Calculated properties

Formula & Space group & System & Theory & Remark & Result \\
\hline
amorphous oxide with a metal composition of In:Ga:Zn = 1:1:2 & - & H atom (neighbours Ga at 1.69 Å (which has 3 O), Zn at 1.85 Å (3 O), Zn at 1.92 Å (3 O); nearest O at 2.55 and 2.73 Å) at an O vacancy with one H 3.4 Å away (charge 0; as H on metal; the missing O was bonded to 1 Ga and 3 Zn; the metals nearest to the vacant site are Zn at 1.8 Å, Ga at 1.8 Å, Zn at 2.9 Å, Zn at 3.4 Å and Zn at 3.4 Å) & LAK on r2SCAN geometries & not checked against measurements; a learned potential made the glass; this form is never the stable one in HSE06 & Fermi contact term of the ¹H hyperfine interaction 3.5 MHz; principal hyperfine parameter A$_{ii}$ of ¹H (smallest in magnitude) 2.3 MHz; A$_{mid}$(¹H) (hyperfine principal value of intermediate magnitude) 2.6 MHz; ¹H hyperfine coupling tensor principal component (largest in magnitude) 5.7 MHz \\
wurtzite AlN with Mg on 25% of the cation sites and Hf on 25% of the cation sites, with the dopants filling adjacent basal planes in turn & - & stress-free, Al24Mg12Hf12N48 cell & HSE06 hybrid DFT & the same calculation in r2SCAN+rVV10 missed its lab check & k$_t$^2 9.5 % \\
Al$_7$BN$_8$ & Cm, #8 & substitutional potassium impurity at the aluminum site (K$_{\mathrm{Al}}$), chemically ordered alloy, 4b site, 4 N neighbors, mean bond length 1.90 Å & r2SCAN meta-GGA & this charge state isn't settled & nearest-neighbour K–N distance, charge state -2 2.34 Å; K off-site displacement, q = -2 0.30 Å \\
adsorbate-free Ta(110) & - & C atom (bonded to O and Mo, and to 3 Ta of the surface; one of 4 alike) of intact adsorbed Mo(CO)6, surface coverage 0.81 nm⁻² & RPBE ΔSCF on r2SCAN+rVV10 geometries & not checked against measurements & C 1s core-level shift (work function of the adsorbate-free surface added) with respect to C bound to O and Mo in gaseous molybdenum hexacarbonyl -4.13 eV \\
beta-N$_4$Si$_3$ & - & substitutional silver impurity at the silicon site (Ag$_{\mathrm{Si}}$), charge -1, spin 1, about Cs symmetry, nucleus: Si with 4 N at 1.67 to 1.74 Å, 3.2 Å from the atom with the most spin & HSE06 hybrid DFT & - & N↑ − N↓ in the atom's Voronoi cell 0.003 electrons; atomic s spin population ρ$_s$ (PAW sphere) -0.001 electrons; d-projected spin magnetization within the atom's PAW sphere 0.005 electrons \\
gaseous Pt(CO)3(PH3) & - & name: tricarbonyl(phosphine)platinum & binary-encounter-Bethe (BEB) theory on G0W0 levels//ωB97X-D3(BJ) & not checked against measurements & total ionization cross section at an incident electron energy of 10 eV 0.638 Å²; total ionization cross section at an incident electron energy of 12 eV 1.70 Å²; total ionization cross section at an incident electron energy of 15 eV 3.44 Å²; total ionization cross section at an incident electron energy of 20 eV 7.58 Å²; total ionization cross section at an incident electron energy of 30 eV 14.0 Å²; total ionization cross section at an incident electron energy of 50 eV 19.3 Å² \\
cleavage of the Zn–O bond of the Zn(OH)(H$_2$O)$_2$–OZn(OH)(H$_2$O)$_2$ cluster by H$_3$PO$_4$ in aqueous solution (model of In, Ga, Zn or Sn oxide, e.g. IGZO or ITO) & - & explicit solvation by 3 further H2O, 1 mol dm⁻³ etchant, mechanism in which the metal first coordinates the new ligand & PBE0-D3(BJ)/SMD//B3LYP-D4 & this method missed its lab check; the metal has fewer neighbors than in many solids, so may react far more easily than its film; the metal may hold too few waters; ωB97M-V's barriers on metals are below measured ones; forms with a further bridge, which can be much lower, were left out & ΔG‡ at 25 °C (maximum rise in G from the reactants or any prior minimum) 29.7 kJ/mol; lg(k/s⁻¹) per bond from Eyring theory at 25 °C and c(etchant) = 1 mol/L 7.6 \\
surface-hydroxylated anatase TiO$_2$(001) (4.7 OH_t/nm²) & - & O atom (bonded to P, and to Ti of the surface) of intact adsorbed BuPO3H2, surface coverage 0.78 nm⁻² & HSE06 ΔSCF on r2SCAN+rVV10 geometries & its lab check passed, but had no case like this; the real surface's full reconstruction is left out & binding energy E$_b$ of the oxygen 1s level with respect to the vacuum level of the surface without adsorbates (calibrated to one measured line) 537.06 eV; O 1s binding energy shift relative to the substrate peak 1.31 eV \\
amorphous GaZnO_x (Ga/Zn = 2/1) & - & hydroxyl's O at interstitial H (charge +1) & r2SCAN with a full core hole & such values missed their lab check; a learned potential made the glass; some sites include a lasting rearrangement of the glass & O K-edge XAS centroid (528–548 eV, 1 eV broadening, calibrated to the measured ZnO peak), averaged over the 10 sites bonded to 1 Ga and 1 Zn 539.72 eV; O K-edge XAS centroid (528–548 eV, 1 eV broadening, calibrated to the measured ZnO peak), averaged over the 8 sites bonded to 1 Ga and 2 Zn 539.44 eV; O K-edge XAS onset shift vs. the same atom without the defect (mean of 32 sites) 1.67 eV; edge-onset shift ΔE in the O K-edge absorption spectrum versus the same atom in the defect-free host, lowest of 32 sites 0.80 eV; highest value over 32 sites of the oxygen K-edge X-ray absorption onset shift, referenced to the same atom without the defect 2.47 eV; variability (1 SD) of the O K-edge absorption threshold shift across 32 sites 0.44 eV \\
rutile TiO2 with 1 Dy for Ti and 1 F for O in 16 formula units & - & lowest arrangement found, stress-free, space group Cm & HSE06 on r2SCAN+rVV10 geometries & not checked against measurements; the rutile cell can't hold a distortion that may lower it; 4f levels left out & calculated electronic band gap 3.51 eV \\
glassy Y$_2$Si$_2$O$_7$ & - & reaction Si-O + NH3 → Si-NH2 + H-O of one molecule with one Si-O bond, minimum from a search over such bonds & rev-vdW-DF2 on r2SCAN+rVV10 geometries & barely checked against measurements; a learned potential made the glass; probably about 0.2 eV too low, to judge by coupled cluster on molecules; the search is unsure in glasses with a metal; the attacked bond doesn't fully break & transition-state energy relative to the gas-phase molecule and pristine glass 0.45 eV \\
amorphous GaZnO_x (Ga/Zn = 1/1) & - & Zn atom (bonded to 3 O; to 4 O without the defect; 2.49 Å from the defect) at interstitial H (charge -1; as a hydroxyl; nearest metals Zn at 2.3 Å, Zn at 2.5 Å, Zn at 2.6 Å, Zn at 2.6 Å and Ga at 2.8 Å) & HSE06 on r2SCAN geometries & such values missed their lab check; a learned potential made the glass; metals trap two of the electrons & electric quadrupole interaction constant C_Q(⁶⁷Zn) -25.5 MHz \\
tetragonal P42/nmc HfO$_2$ with Ho substituting 6.25% of the cation sites and charge-compensating vacancies on 1.56% of the O sites & - & zero external stress, random alloy modelled by one Hf$_{30}$Ho$_2$O$_{63}$ SQS & r2SCAN meta-GGA & not checked against measurements; the tetragonal cell has distorted in this method & short lattice constant of the pseudocubic cell 5.083 Å; intermediate pseudo-cubic cell parameter 5.093 Å; longest pseudocubic lattice parameter 5.184 Å \\
TiSi by thermal ALD from TiI₄ (first pulse), Si₂Cl₆ (second pulse) and H₂ (third pulse) on the Si-terminated TiSi(210) surface (axes b < c < a) & - & doses: 10 Pa for 2 s then 100 Pa for 10 s then 100 Pa for 10 s, with 5 s purges & a mean-field microkinetic model on rev-vdW-DF2 (worse than guessing on published processes) & this model missed its lab check; some by-products' volatility is assumed; no growth of TiSi; that may be false, as this functional puts deposition too far uphill & net Si gain per ALD cycle at a substrate temperature of 100 °C 0.00 atoms/nm²; net Ti gain per ALD cycle at a substrate temperature of 100 °C 0.00 atoms/nm²; net Si gain per ALD cycle at a substrate temperature of 200 °C 0.00 atoms/nm²; net Ti gain per ALD cycle at a substrate temperature of 200 °C 0.00 atoms/nm²; net Si gain per ALD cycle at a substrate temperature of 400 °C 0.066 atoms/nm²; net Ti gain per ALD cycle at a substrate temperature of 400 °C 0.077 atoms/nm² \\
HfO$_4$Zr & Pc, #7 & substitutional magnesium impurity at the hafnium site (Mg$_{\mathrm{Hf}}$), polar orthorhombic phase, alternating Hf and Zr (001) layers, charge state -1, C1 symmetry & HSE06 at r2SCAN's lattice & - & average distance between the defect Mg atom and 5 neighboring O atoms 2.124 Å \\
amorphous InGaO_x (In/Ga = 2/1) & - & In atom (bonded to 6 O; 3.22 Å from the defect) at an O vacancy (charge 0; the missing O was bonded to 2 In and 1 Ga; nearest metals Ga at 1.7 Å, In at 1.9 Å, In at 2.4 Å, In at 3.0 Å and Ga at 3.1 Å) & HSE06 on r2SCAN geometries & such values missed their lab check, which had only other elements; a learned potential made the glass; the sign means little, as η is near 1 & ¹¹⁵In quadrupolar coupling constant C_Q -244 MHz \\